First-principles data

O solute at the fcc Rh Σ5 (001) twist boundary, at interstitial sites, 1.38 atoms nm⁻² of solute | r²SCAN | nearest-neighbor O-Rh distance (shortest) 1.94 angstrom | Bader partial charge on the O solute -0.87 e | expansion normal to the boundary relative to the clean boundary 0.07 angstrom